DFT results

formula  symmetry  case  functional  calculated energy band gap [eV]
AlBi3Ga4P2  Cm, no. 8  -  HSE12s  0.00
TaNiSi  F-43m  at 15 GPa  WC  0.00
CuIn3S2Sb2  P-4m2, no. 115  -  WC  0.00
ZrIn3  Fmmm  -  r2SCAN+SOC  0.00